First-principles data

| Crystal | Space group | System | Theory | Remark | Result |
|---|---|---|---|---|---|
| TiSiO4 | Pmn21 | (010) surface, 9.0 Å film | PBE | - | surface energy 0.55 J/m2 |
| tetragonal HfO₈Si₂Sn | I4̄m2 | - | r2SCAN+rVV10 | doubtful: it includes the strain energy of another functional's geometry | formation energy -3.00 eV/atom |
| vacancy-ordered double perovskite Cs2SnCl6 | Fm-3m | Sc substituting for Sn, 1 in 4 | r2SCAN+rVV10 | doubtful: the moment doesn't fit the electron count, so bands are partly filled on this k-mesh | net spin moment of the cell 0.822 μB; largest spin moment on one atom 0.087 μB |
| orthorhombic CdIrO₃ | Cmcm | - | PBE | - | lattice constant a 3.191 Å; lattice constant b 10.15 Å; lattice constant c 7.280 Å; density 9.931 g/cm³; mean distance to the nearest neighbour 2.089 Å; mean distance from Cd to its 8 nearest neighbours 2.482 Å |